Computed values

PBEsol run on In5Sb4Bi [R3m], (11-20) facet, 4.6 Å film finished: average nearest-neighbour interatomic distance = 2.798 Å, slab thickness between the outermost nuclei = 3.218 Å, closest atom–atom distance = 2.785 Å
PBEsol run on Sc5InN6 [C2/m], (100) facet, 9.5 Å film finished: average nearest-neighbour interatomic distance = 2.119 Å, slab thickness between the outermost nuclei = 8.010 Å, closest atom–atom distance = 2.091 Å
PBEsol run on CsCl-type ScCd, (110) facet, 12.3 Å film finished: average nearest-neighbour interatomic distance = 3.001 Å, slab thickness between the outermost nuclei = 9.832 Å, closest atom–atom distance = 2.984 Å
PBEsol run on Ta2NbVTeSe7, freestanding sheet finished: average nearest-neighbour interatomic distance = 2.552 Å, height difference Δz between the highest and lowest atoms = 3.531 Å, cell parameter a = 6.858 Å, b-axis length = 11.90 Å, average nearest-neighbor distance around Nb (CN = 6) = 2.581 Å, average nearest-neighbor distance around V (CN = 6) = 2.544 Å
LDA run on FeCoNi [Imm2], (010) facet, 8.7 Å film finished: average nearest-neighbour interatomic distance = 2.397 Å, slab thickness between the outermost nuclei = 6.917 Å, closest atom–atom distance = 2.386 Å
rev-vdW-DF2 run on GeBi2Te4 [R-3m], sheet, 2 layers finished: average nearest-neighbour interatomic distance = 3.041 Å, height difference Δz between the highest and lowest atoms = 24.98 Å, mean interlayer spacing ⟨d⟩ = 13.93 Å
PBE run on PbSi2C3 [Imm2], (100) facet, 6.5 Å film finished: average nearest-neighbour interatomic distance = 1.896 Å, slab thickness between the outermost nuclei = 5.056 Å, closest atom–atom distance = 1.791 Å
PBE run on Li3Mg2 [C2/m], (010) facet, 9.6 Å film finished: average nearest-neighbour interatomic distance = 2.892 Å, slab thickness between the outermost nuclei = 7.259 Å, closest atom–atom distance = 2.881 Å
PBE+D3(BJ) run on MoSeTe [P2_1/m], freestanding sheet, 1 layer finished: average nearest-neighbour interatomic distance = 2.609 Å, height difference Δz between the highest and lowest atoms = 3.740 Å, cell parameter a = 3.235 Å, b-axis length = 6.295 Å
PBE run on HfTaC2 [R-3m], (10-10) facet, 4.6 Å film finished: average nearest-neighbour interatomic distance = 2.094 Å, slab thickness between the outermost nuclei = 3.538 Å, closest atom–atom distance = 1.998 Å
PBE run on KCaCO3F [P-6m2], (11-20) surface, 10.3 Å film finished: average nearest-neighbour interatomic distance = 1.784 Å, slab thickness between the outermost nuclei = 9.730 Å, closest atom–atom distance = 1.268 Å
PBE run on Nb4N5 [I4/m], (001) facet, 4.3 Å film finished: average nearest-neighbour interatomic distance = 2.093 Å, slab thickness between the outermost nuclei = 2.598 Å, closest atom–atom distance = 2.077 Å